CaBi (space group P4/mmm) by DFT-r2SCAN → lattice constant a 3.752 Å, lattice constant c 4.356 Å
MgCu2In (space group Fm-3m) by DFT-PBEsol → bulk modulus 94 GPa
Ge4SSe3 (space group Pc), antimony at the selenium position (SbSe) (site 2 of 3), 1 in every 12 substituted by DFT-HSE06 (remark: doubtful: it includes the strain energy of another functional's geometry) → substitution energy 1.76 eV
MnNi4Ge (space group C2/m) by HSEsol → density of states within about 0.2 eV of the Fermi level 0.283 states/eV per atom, spin polarisation near the Fermi level -4.86 %, largest spin moment on one atom 3.896 μB
SrCa3Sn4O12 (space group Pm) by DFT-HSE06 → lattice constant a 5.561 Å, lattice constant b 7.940 Å, lattice constant c 5.691 Å
RhGaSe3 (space group P21/m) by r2SCAN+D3(BJ) (remark: doubtful) → mean electron mass 0.55 m_e
Fe2CoPt2Ni(110) (space group P4mm), 7.5 Å slab by DFT-HSE06 → computed band gap 0.00 eV
TiTaAl4(010) (space group Cmcm), 18.2 Å slab by DFT-HSE06 (remark: doubtful: it includes the strain energy of another functional's geometry) → surface energy 1.87 J/m2
Ti13Ni2 (space group P-1) by DFT-PBEsol → energy of formation -0.09 eV/atom
WAl5 (space group P6322, No. 182), Bi-on-Al substitution (site 3 of 3), 1 out of 30 by DFT-PBEsol → substitution energy 2.70 eV
TiAu8 (space group I4/mmm), neutral Au vacancy (next to 10 Au and 2 Ti), 27-atom cell, Au-rich by DFT-r2SCAN → defect formation energy 0.64 eV
NbMoNi2Al4 (space group P-4m2), neutral molybdenum vacancy (VMo), pure-element reservoirs, 32-atom supercell by DFT-r2SCAN → defect formation energy 0.81 eV
copper(I) dicyanamide (CuC2N3) (space group Cmcm) by TPSSh → computed widest gap near the Fermi level 2.983 eV, computed gap between filled and empty levels 2.983 eV
Ti2CSb (space group R-3m), boron at the carbon position (BC), 1 in every 7 substituted by DFT-HSE06 → substitution energy 0.72 eV
TlSe-type InGaSe2 (space group I4/mcm), neutral indium vacancy (VIn), supercell of 32 atoms by DFT-HSE06 (remark: doubtful: a reported test of magnetic order or of stability may not show what is said of it) → density of states within about 0.4 eV of the Fermi level 0.201 states/eV per atom
Sr2PtPd3 (space group R-3m), zinc at the platinum position (ZnPt), 1 in every 4 substituted by HISS → density of states within about 0.4 eV of the Fermi level 0.305 states/eV per atom
Ba3Au4Al4 (space group I-42m), neutral aluminum vacancy (VAl), pure-element reservoirs, 33-atom supercell by DFT-PBEsol → defect formation energy 0.88 eV
SiBiTe3, nanosheet by HSE06+SOC → electron affinity 4.33 eV
WPd5Cu4 (space group P4/mmm) by PET-MAD-S 1.6 (machine-learned potential) → volume 13.6 Å³/atom
Y2ZrP3(100) (space group I4/mmm), 7.7 Å slab by vdW-DF3-opt1 → work function 3.88 eV
AlTiSiN(10-10) (space group P6_3mc), 9.8 Å slab by SOGGA (remark: doubtful: it includes the strain energy of another functional's geometry) → surface energy 1.66 J/m2
VMo2CrO6 (space group R3), neutral vanadium vacancy (Vac_{V}), supercell of 40 atoms by PBEsol+DMFT (remark: doubtful: the cell, or its vacuum, may be too small for this result) → largest lasting moment of a d shell in the paramagnet 2.515 μB, largest instantaneous moment of a d shell 2.784 μB
corundum-type Ti2O3 (space group R-3c), Cd substituting for Ti, 1 in 16 by DFT-r2SCAN → substitution energy 4.08 eV
Ge2Si (space group C2), (001) surface, 12.1 Å film, hydrogen-capped by DFT-PBEsol → electron affinity 3.79 eV
Mo2Zn (space group P-3m1), (10-10) surface, 15.3 Å film by DFT-HSE06 (remark: doubtful: it includes the strain energy of another functional's geometry) → surface energy 3.38 J/m2
CrPt2Al (space group P4/mmm) by DFT-HSE06 → bulk modulus 192 GPa
TaPd5Zn4 (space group P4/mmm) by DFT-PBEsol → elastic constant C33 213.7 GPa, elastic constant C44 100.4 GPa, Poisson's ratio (Hill average) 0.322, longitudinal speed of sound in a polycrystal 4.885 km/s, transverse speed of sound in a polycrystal 2.504 km/s, elastic Debye temperature 345.5 K
LiTiTe2 (space group P-3m1) by DFT-PBEsol → volume 22.3 Å³/atom
Ca2CoPtN (space group P4/mmm), neutral cobalt on the platinum site (CoPt), supercell of 30 atoms by DFT-HSE06 (remark: doubtful) → net spin moment of the cell 1.685 μB, largest spin moment on one atom 1.930 μB
Mg4STe3 (space group Pmn2_1), selenium at the sulfur position (SeS), 1 in every 4 substituted by DFT-HSE06 (remark: doubtful: it includes the strain energy of another functional's geometry) → substitution energy 0.20 eV
BaCuSeF(100) (space group P4/nmm), 6.2 Å slab by HISS+SOC (remark: doubtful: it includes the strain energy of another functional's geometry) → surface energy 0.55 J/m2
Nb2VGa3F18 (space group P-1) by WC → computed band gap 1.03 eV